{"formula": "amorphous HfO2 with 6.7 F per nm²", "case": "reaction [C2H6N]* + MoCl5 → Cl* + [C2H6N]MoCl4 at a full inhibitor layer of (dimethylamino)trimethylsilane (bound by SiMe3(NMe2) + F* → C2H6N* + SiC3H9F; 2.5 per nm²), 1.19 nm² cell, gas at 10 Pa", "xc": "transition-state theory on rev-vdW-DF2//r²SCAN+rVV10", "remark": "not checked against measurements; an unconfirmed saddle; in the adsorbed product the ligand only bridges to the surface; one patch of a glass that a learned potential made; other bonds change too; the slab has a lower form; with estimated vibrations", "lg(r_net / s⁻¹) per site, competing pathways excluded, T = 250 °C": -3.5, "lg(r_net / s⁻¹) per site, competing pathways excluded, T = 400 °C": -3.0, "lg(r_net / s⁻¹) per site, competing pathways excluded, T = 550 °C": -2.8}